First-principles data

formula  symmetry  system  theory  isotropic ¹⁴N hfcc [MHz]  ¹⁴N dipolar HFCC A_dip (A∥ = A_iso + 2A_dip) [MHz]  C_Q(¹⁴N) [MHz]  site spin magnetisation (Voronoi-cell integration) [electrons]
beta-Si₃N₄  P6₃/m  Ti in an interstitial position (Tiᵢ), charge +2, spin 1, about S6 symmetry, nucleus: N with 3 Si at 1.73 to 1.75 Å, 3.25 Å from the atom with the most spin, mean of 6 alike  DD-PBE0 on HSE06 geometries  0.66  0.32  -2.21  0.010